Computed values

RPBE ΔSCF on r2SCAN+rVV10 geometries gives a surface Mo atom (bonded to H, O and 10 Mo, and to S of the adsorbate; 1.1 Å below the adsorbate-free surface's top heavy atom) beside reacted MeSH (split into CH3S (on Mo) and H (on Mo)) on O(2×1)/Mo(110) with threefold-hollow adsorption at θ_O = 0.5 (coverage 0.89 × 10¹⁴ cm⁻²) (remark: its lab check passed, but had no case like this; other products may be lower) an E$_{B}$(Mo 3d5/2) (E$_{F}$ = 0, calibrated to one experimental line) of 228.14 eV and a Mo 3d5/2 binding energy shift relative to the substrate peak of 0.24 eV.

PBEsol ΔSCF on r2SCAN+rVV10 geometries predicts that a Mo atom (in Cl2HMoO2; bonded to 2 O, H and 2 Cl) of reacted MoO2Cl2 (turned into Cl2HMoO2 (with H from the slab, on Si)) on Si(110), with one H on each top Si atom (coverage 0.80 per nm²) (remark: its lab check passed, but had no case like this; its calibration, in a metal, may not carry over; other products may be lower; less sure, as electrons probably drifted into a level that the hole pulls down; less sure for a transition metal in a compound) has a Mo 3d5/2 binding energy (referenced to the vacuum level of the adsorbate-free surface, calibrated to one measured line) of 235.34 eV.

PBEsol ΔSCF on r2SCAN+rVV10 geometries gives a Mo atom (in ClMoO2; bonded to 2 O and Cl, and to O of the surface) of reacted MoO2Cl2 (split into ClMoO2 (on Ga and O) and Cl (on Zn)) on clean a-InGaZnO$_{4}$ slab (coverage 0.86 × 10¹⁴ cm⁻²) (remark: its lab check passed, but had no case like this; one small patch, and a learned potential made the glass; its calibration, in a metal, may not carry over; other products may be lower; less sure, as electrons probably drifted into a level that the hole pulls down; functionals disagree widely; less sure for a transition metal in a compound) a Mo 3d5/2 binding energy (referenced to the vacuum level of the adsorbate-free surface, calibrated to one measured line) of 238.20 eV.

r2SCAN ΔSCF on r2SCAN+rVV10 geometries predicts that a Mo atom (in Cl2MoO; bonded to O and 2 Cl, and to 2 Ru of the surface) of the adsorbed product of the step MoO2Cl2 → MoOCl2* + O* on bare Ru(0001) (coverage 0.99 per nm²) (remark: its lab check passed, but had no case like this; its calibration, in a metal, may not carry over; the product may have lower forms; less sure for a transition metal in a compound) has an E$_{B}$(Mo 3d5/2) (E$_{F}$ = 0, calibrated to one experimental line) of 229.02 eV.